First-principles data

When vanadium at the gallium position in GaAl7N8 in Cm (ordered phase of the alloy) is calculated with r2SCAN with HSE06 band edges (remark: this method missed its lab check), the highest stable charge q is 2 e and the lowest stable charge state is -1 e.
We ran rev-vdW-DF2 on MoO2F2 adsorbed on Mo(110) precovered with 23.2 B per nm² (1.12 nm² cell) (remark: this method missed its lab check on clean surfaces) and found that its adsorption energy E_ads (negative = bound) is -1.82 eV.
We ran PBEsol on HSE06 geometries on vanadium at the silicon position adjacent to a carbon-on-silicon antisite defect in 4H-silicon carbide in P63mc (4H polytype, charge -1, spin 1, on the quasi-cubic site of Si and the quasi-cubic site of Si, about C1 symmetry, nucleus: V with 4 C at 2.01 to 2.05 Å, part of the defect and with the most spin) and found that its net spin within the atom's Voronoi cell is 1.671 electrons.
We ran PBE0-D3(BJ)/SMD//B3LYP-D4 on the aqueous cleavage of the Si-N bond of Si(NHSiH3)2(OH)-NHSiH3 (a cluster model of silicon nitride) by HO2⁻ (keeping its O-O bond) (3 further explicit waters, etchant at 1 mol/L, associative path) (remark: this method missed its lab check; the change with temperature is unreliable; ωB97M-V's Si-N barriers are far below those from measured etch rates) and found that its log10 of the Eyring rate constant per bond (s⁻¹) at 80 °C and 1 M etchant is 4.0.
When an ordered monolayer of the phosphonic acid C4H11O3P (R-PO(OH)2 → RPO3* + H2, R = butyl) on pristine (111) facet of Rh (packing density 4.02 molecules/nm², 1 per supercell) is calculated with rev-vdW-DF2 (remark: this kind of calculation missed its lab check), the coating thickness t (highest atom of the surface before coating to highest atom of the monolayer, H ignored) is 6.9 angstrom.
When an O atom (neighbours Ga at 1.89 Å (which has 3 O), Zn at 1.99 Å (4 O), Zn at 2.01 Å (4 O), Zn at 2.20 Å (5 O); 3.11 Å from the defect) at an O vacancy (charge +1; the missing O was bonded to 1 In and 2 Ga; nearest metals In at 1.4 Å, Ga at 2.0 Å, Ga at 2.4 Å, In at 3.3 Å and Zn at 3.5 Å) in amorphous phase of In-Ga-Zn-O with 2:3:1 cation stoichiometry is calculated with HSE06 on r2SCAN geometries (remark: not checked against measurements; a learned potential made the glass; this form is never the stable one in HSE06), the contact hyperfine parameter for O-17 is -36.9 MHz, the principal value of A(¹⁷O) with the smallest magnitude is -26.3 MHz, the intermediate-magnitude ¹⁷O A-tensor principal component is -26.7 MHz and the largest-magnitude principal component of the oxygen-17 hyperfine interaction is -57.7 MHz.
We ran G0W0@ωB97X-D3(BJ)//ωB97X-D3(BJ) on gaseous Ru(EtCp)(CO)2 (name: dicarbonyl(ethylcyclopentadienyl)ruthenium) (remark: not checked against measurements) and found that its binding energy of the occupied level numbered 19 from the HOMO, degenerate sets counted once is 15.5 eV, its binding energy of the occupied level numbered 20 from the HOMO, degenerate sets counted once is 15.7 eV, its binding energy of the occupied level numbered 21 from the HOMO, degenerate sets counted once is 15.7 eV, its binding energy of the occupied level numbered 22 from the HOMO, degenerate sets counted once is 17.2 eV, its binding energy of the occupied level numbered 23 from the HOMO, degenerate sets counted once is 18.1 eV and its binding energy of the occupied level numbered 24 from the HOMO, degenerate sets counted once is 18.2 eV.
When gaseous Pt(vtms)(CO)2 (name: dicarbonyl(vinyltrimethylsilane)platinum) is calculated with binary-encounter-Bethe (BEB) theory on G0W0 levels//ωB97X-D3(BJ) (remark: not checked against measurements), the peak total electron-impact ionisation cross-section is 31.6 Å² and the electron energy at the ionization cross section maximum is 74 eV.
We ran r2SCAN on r2SCAN+rVV10 geometries on a surface O atom (bonded to H and 3 Y; 0.2 Å above the adsorbate-free surface's top heavy atom) beside reacted EtOH (split into C2H5O (on Y) and H (on O)) on bare (111) surface of cubic bixbyite Y2O3 (θ = 0.52 nm⁻²) (remark: other products may be lower) and found that its ground-state QTAIM charge of O is -1.42 e and its Bader atomic charge q(O) in the core-hole final state, hole charge counted is -0.85 e.
When the band of the bend of NH bonded to three Al (the 3rd highest in wavenumber of 3 such; 2 modes per cell) at the reacting site after the step N-H* + N-Hf(NH2)3* → (N)2Hf(NH2)2* + NH3 (earlier: HfCl4 binds at N-H and loses Cl as HCl, then NH3 replaces the grafted group's Cl with NH2, releasing HCl (three times)) on (10-10) surface of AlN with one NH2 group bonded to each outermost aluminum and one hydrogen atom to each outermost nitrogen (0.9 nm² surface cell) is calculated with r2SCAN+rVV10 (remark: the product may have lower forms), the intensity-weighted centroid of the harmonic frequencies is 928 1/cm.
When the aqueous cleavage of the Al-O bond of [Al(OH)3-OSi(OH)3]⁻ (a cluster model of a silicate of Al) by H2O2 (keeping its O-O bond) (3 additional explicit water molecules, 1 M etchant, pathway in which the metal first binds the incoming group) is calculated with LC-ωPBE-D3(BJ)/SMD//B3LYP-D4 (remark: this method missed its lab check; the metal has fewer neighbors than in many solids, so may react far more easily than its film; the metal may hold too few waters; ωB97M-V's barriers on metals are below measured ones; forms with a further bridge, which can be much lower, were left out), the log10 of the Eyring rate constant per bond (s⁻¹) at 25 °C and 1 M etchant is 0.3.
We ran LAK on r2SCAN geometries on BP (F-43m) with 3.12% of the P atoms replaced by Te (1.3×10²¹ cm⁻³) (neutral dopants on a regular lattice, r2SCAN cell of the dopant-free crystal, SOC off) (remark: the same calculation in HSE06 missed its lab check) and found that its computed bandgap shift of the undoped host with the same number of added electrons and a uniform compensating background is -0.011 eV, its optical effective mass for the same electron doping modelled by a uniform neutralising background instead of dopants is 0.416 m0 and its intraband plasma frequency of the pure host at equal electron doping with a homogeneous neutralizing background is 2.11 eV.
When an O vacancy (charge +2; 0.8 Å into the monoclinic HfO2 from the interface; nearest its centre are Hf at 2.1 Å, O at 2.3 Å and Hf at 2.4 Å) in a stack of m-HfO2(001) on a-SiO2 is calculated with PBEsol on HSE06 geometries (remark: atoms' shifts narrowly missed their lab check; one small model of the interface), the defect-induced ΔEB(O 1s) (initial state, one atom 2.9 Å from the defect center, lower of 2 distinct values there) is 0.62 eV, the defect-induced O 1s core-level binding energy shift (initial-state approximation, single atom at 2.9 Å from the defect centre, higher-valued of 2 groups there) is 0.71 eV, the defect-induced chemical shift of the oxygen 1s binding energy (initial state, one atom, 3rd highest value among 3 environments at 3.1 Å from the defect centre) is 0.66 eV, the initial-state O 1s core-electron binding energy shift (ΔCEBE) induced by the defect on one atom lying 3.1 Å from its centre, the 2nd of 3 classes at that radius from highest to lowest value is 0.77 eV, the defect-induced chemical shift of the oxygen 1s binding energy (initial state, one atom, highest value among 3 environments at 3.1 Å from the defect centre) is 0.88 eV and the defect-induced initial-state ΔEB(Hf 4f) for one atom at a distance of 3.5 Å from the defect center is 0.44 eV.
When a N(Sb) center in aluminum antimonide (charge state -1, 1 unpaired electron, free-carrier scattering neglected, defect concentration 1 × 10²⁰ cm⁻³) is calculated with r2SCAN + T-matrix and Boltzmann transport (remark: this method missed its lab check on dopants that give free carriers; the defect's scattering is probably a little low; leaves out scattering by the defect's spin or reorientation), the phononic thermal conductivity kph at 200 K is 31.5 W/(m·K), the phononic thermal conductivity kph at 400 K is 18.9 W/(m·K) and the phononic thermal conductivity kph at 600 K is 13.9 W/(m·K).
When an O atom (bonded to 3 In and 1 Zn; 3.21 Å from the defect) at interstitial H (charge -1; as a hydroxyl; nearest metals In at 2.3 Å, Zn at 2.4 Å, In at 2.5 Å, In at 2.7 Å and In at 2.9 Å) in amorphous phase of In-Ga-Zn-O with 10:1:1 cation stoichiometry is calculated with HSE06 on r2SCAN geometries (remark: such values missed their lab check; a learned potential made the glass; it may ionize in a larger cell; metals trap two of the electrons, and in HSE06 such forms are almost never as stable as charge +1; includes a lasting rearrangement of the glass; the sign means little, as η is near 1), the ¹⁷O QCC (C_Q) is 3.13 MHz.
We ran r2SCAN-D4/SMD//B3LYP-D4 on the aqueous oxidation of the Si-H bond of SiH2(NH2)-H (a cluster model of hydrogen-rich nitride or polysilazane) by H2O2 (3 further explicit waters, etchant at 1 mol/L, multistep oxidation) (remark: this method missed its lab check; probably overstates the barrier, as another protonated group would leave first) and found that its Gibbs energy of activation at 25 °C taken as the largest increase from the reactants or any preceding minimum is 74.2 kJ/mol and its log10 of the Eyring rate constant per bond (s⁻¹) at 25 °C and 1 M etchant is -0.2.